Crystal  Space group  System  Theory  Average DOS within approximately ±0.4 eV of the Fermi level [states/eV per atom]  Spin polarization around the Fermi energy [%]  Total spin moment ms of the cell [μB]  Largest on-site spin moment [μB]
Fe-Co-Ni compound Fe₃Co₂Ni₇  Pmmm, No. 47  gold-for-nickel substitution (Au_Ni) (site 4 of 4), Au doping level: 7.14%  DFT (PBEsol)  0.860  -56.16  31.14  2.788